Calculated properties

HSE06 gives the (110) facet of NbO-type WN (film thickness 9.6 Å) a calculated band gap of 0.0 eV.

HSE06 gives the (100) facet of Ru₂Cr [C2/m, no. 12] (film thickness 4.6 Å) a calculated band gap of 0.0 eV.

GAM gives the (10-10) facet of GaCu₄Pd₇ [P-3m1, no. 164] (film thickness 11.0 Å) a calculated band gap of 0.0 eV.

HSE06+D3 predicts that C₃NH₅Br [P-1, no. 2] has a calculated band gap of 4.9 eV.

r2SCAN predicts that the (100) facet of AgPdSrAs₂ [P4/nmm, no. 129] (film thickness 8.8 Å) has a calculated band gap of 0.0 eV.

HSE06 predicts that the (100) facet of Mo₄W₂Ta₂Ti [C2/m, no. 12] (film thickness 12.8 Å) has a calculated band gap of 0.0 eV.

HSE06 predicts that the (001) facet of Au₃Sc [Pmmn, no. 59] (film thickness 10.0 Å) has a calculated band gap of 0.0 eV.

HSE06 predicts that the (10-11) facet of CrTa₁₂ [R-3m, no. 166] (film thickness 9.2 Å) has a calculated band gap of 0.0 eV.

r2SCAN predicts that Cd₂Rb₂OSe₂ [C2/m, no. 12] has a calculated band gap of 1.9 eV.

BLYP gives InCuAg₂ [C2/m, no. 12] a calculated band gap of 0.0 eV.

PBEsol predicts that the (11-20) surface of InBP2 [R3m] (5.4 Å film) has a calculated band gap of 0.0 eV.

HISS predicts that GaZn₂Co₂ [P4/mbm, no. 127] has a calculated band gap of 0.0 eV.

HSE06 predicts that the (11-20) facet of ordered Hf₀.₇₅Ti₀.₂₅As [P3m1, no. 156] (film thickness 3.7 Å) has a calculated band gap of 0.0 eV.

SOGGA gives Bi₃Sb₂S [C2/m, no. 12] a calculated band gap of 0.0 eV.

HSE06 gives the (100) surface of CaRhBi [Pnma] (3.6 Å film) a calculated band gap of 0.5 eV.

sX-LDA gives AgK₂Rb₃Sb₂ [R-3m, no. 166] a calculated band gap of 0.9 eV.

HSE06 gives the (100) facet of Cr₃Zn₂O₈ [C2/m, no. 12] (film thickness 14.2 Å) (remark: doubtful) a calculated band gap of 1.7 eV.

rev-vdW-DF2 predicts that MgCs₂Cl₄ [I4/mmm, no. 139] has a calculated band gap of 4.7 eV.

r2SCAN predicts that the (110) facet of W₅Ta₃ [P4/mmm, no. 123] (film thickness 6.8 Å) has a calculated band gap of 0.0 eV.

HSE06 gives a 2D sheet of SnLiBr₃ [Cmc2₁, no. 36] (layer count 1) a calculated band gap of 3.6 eV.

HSE06 predicts that the (101) facet of Al₂Sr₃O₆ [I4/mmm, no. 139] (film thickness 11.0 Å) has a calculated band gap of 3.7 eV. As measured, bulk Al2Sr3O6 (Pa-3) has a band gap of 6.3 eV.

HSE06 gives AuPt₃ [Pmmm, no. 47] a calculated band gap of 0.0 eV.

HSE06 predicts that the (010) facet of ordered Mg₀.₅Cd₀.₅S [Pmc2₁, no. 26] (film thickness 7.0 Å) has a calculated band gap of 3.5 eV.

PBEsol gives a (10-11)-cut slab of In₄Rh₂Ir (approximately 8 Å thick, indexed in the ordered unit cell, with Pb on the outermost In sites) a calculated band gap of 0.0 eV.

WC gives the (100) surface of Rh2InSn [I4/mmm] (4.4 Å film) a calculated band gap of 0.0 eV.

HSE06 gives Li₅NBr₂ [Immm, no. 71] a calculated band gap of 3.3 eV.

GW (G₀W₀@r²SCAN) gives ordered Mg₀.₅Zn₀.₅S [P3m1, no. 156] a calculated band gap of 4.1 eV.

PBEsol0 predicts that CuKSiC [P4mm, no. 99] has a calculated band gap of 1.7 eV.

r2SCAN predicts that the (100) facet of Ni₂PtMo [I4/mmm, no. 139] (film thickness 5.6 Å) has a calculated band gap of 0.0 eV.

AM05 predicts that Ag₂BaO₂ [I4₁/amd, no. 141] has a calculated band gap of 1.9 eV.

HSE06 gives V₂CaSr₂O₈ [Cm, no. 8] a calculated band gap of 5.3 eV.

HSE12s gives a 2D sheet of RhTeBr [P2₁/m, no. 11] (4 ML) a calculated band gap of 1.1 eV.